Computed values

Task: estimate the hybrid DFT (HSE06) result for orthorhombic TaV2Si6 [C222, #21].
Answer: density of states within about 0.4 eV of the Fermi energy 0.289 states/eV per atom

Q: What does hybrid DFT (HSE06) give for a rhombohedral HfZr2N(11-20) slab [R-3m, #166] (t_film = 8.0 Å)?
A: The calculated bandgap energy is 0.00 eV.

Q: What does r²SCAN+D4 give for GaSb [Cmc21]?
A: The calculated bandgap energy is 0.45 eV.
In experiments on GaSb (phase not stated), the band gap is 0.7 eV (direct, Γ15v-Γ1c transition).

Q: What does DFT (PBEsol) give for a neutral As vacancy in InAl3P3As [Cm] (48-atom cell, from the pure elements)?
A: The E_f is 4.09 eV.

Q: What does DFT (r2SCAN) give for rosiaite-type CaSb2O6?
A: The conduction-band effective mass is 0.41 m0.

Q: What does DFT (r2SCAN) give for P at the B position (PB) in rhombohedral Sr2Pt6BSb [R-3m, #166] (on 1 of 4 sublattice sites)?
A: The ΔE_sub is 0.14 eV.

Task: estimate the r²SCAN+rVV10 result for a hexagonal MgRh2(10-10) slab [P63/mmc, #194] (t_film = 4.4 Å).
Answer: surface energy 1.99 J/m²

Q: What does DFT (r2SCAN) give for monoclinic Zr3Ru4Ga [C2/m, #12]?
A: The density of states within about 0.4 eV of the Fermi energy is 0.382 states/eV per atom.

Task: estimate the MACE-MPA-0 (machine-learned potential) result for a neutral Tl vacancy in Tl3AsSe3 [R3m] (28-atom cell, from the pure elements).
Answer: E_f 0.71 eV

Q: What does PBEsol+D3(BJ) give for orthorhombic Li2MgBr4 [Cmmm, #65]?
A: The calculated widest band gap in the vicinity of the Fermi level is 4.801 eV and the calculated ε(lowest unoccupied) − ε(highest occupied) is 4.801 eV.

Task: estimate the hybrid DFT (HSE06) result for the neutral S vacancy (VS) (site 4 of 6) in trigonal MgCdZn4S6 [P3m1, #156] (supercell size: 36 atoms).
Answer: mean outward displacement of first-shell atoms from the defect site -0.170 Å and largest displacement of a host atom 0.533 Å

Q: What does GFN1-xTB (tight binding) give for In4GaScN6 [Pmm2]?
A: The ΔH_mix relative to Ga5ScN6 (Pmm2) and In5ScN6 (Pmm2) is -139.2 meV/atom.

Q: What does r²SCAN+rVV10 give for Pt at the In position (PtIn) in rhombohedral InGaZnO4 [R3m, #160] (on 1 of 4 sublattice sites)?
A: The calculated widest band gap in the vicinity of the Fermi level is 1.681 eV and the calculated ε(lowest unoccupied) − ε(highest occupied) is 0.000 eV.
Measurements on undoped InGaZnO4 (phase not stated) find a band gap of 3.4 eV.

Task: estimate the DFT (r2SCAN) result for Mn at the Mg position (MnMg) in hexagonal MgCu5 [P6/mmm, #191] (on 1 of 6 sublattice sites).
Answer: unit cell dimension a 4.798 Å, c-axis length 4.069 Å, average bond length at the dopant site (6 nearest neighbors) 2.733 Å and change in average atomic volume -0.376 %

Task: estimate the mBEEF result for Ge substituting for Al (next to 2 As and 2 P) in Al3PAs2 [I-4m2] (1 in 15).
Answer: ΔE_sub 2.44 eV

Task: estimate the PBEsol+D3 result for As substituting for N (next to 4 Ga) in Ga4AlN5 [Imm2] (1 in 25) (remark: doubtful: it includes the strain energy of another functional's geometry).
Answer: ΔE_sub 3.63 eV